DFT results

| compound | space group | system | method | remark | result |
|---|---|---|---|---|---|
| B2 Se3 | P3121, No. 152 | - | PBEsol | - | hole effective mass (harmonic mean over directions) 1.474 m_e |
| C4H12Br4FeP | F-43m | at 0.5 GPa | rVV10 | - | hole effective mass (harmonic mean over directions) 0.983 m_e; largest atomic spin magnetic moment 3.664 μ_B |
| K4Na2AsBi | P-6m2 | - | r2SCAN | - | hole effective mass (harmonic mean over directions) 0.438 m_e; G_VRH 10.27 GPa; Hill Young's modulus E_H 25.37 GPa; second-order elastic constant C11 32.95 GPa; second-order elastic constant C12 10.49 GPa |
| Ba2 Bi1 Nb1 O6 | C2/m, No. 12 | - | r2SCAN | doubtful | hole effective mass (harmonic mean over directions) 0.390 m_e |
| C6H6N4O2 | P-1, No. 2 | -2% biaxial strain in the (100) plane | r2SCAN+D3(BJ) | doubtful | hole effective mass (harmonic mean over directions) 4.132 m_e |
| C6H8Cl6Cu2N4 | P-1, No. 2 | -1.6% biaxial strain in the (001) plane | r2SCAN+D3(BJ) | not the ground state; doubtful | hole effective mass (harmonic mean over directions) 1.522 m_e |
| Al2 O5 Ti1 | Pnnm, No. 58 | +3% biaxial strain in the (010) plane | PBEsol | doubtful | hole effective mass (harmonic mean over directions) 3.242 m_e |
| ordered HfPtS1.5Se2.5 | P3m1, No. 156 | - | GLLB-SC | - | hole effective mass (harmonic mean over directions) 1.684 m_e |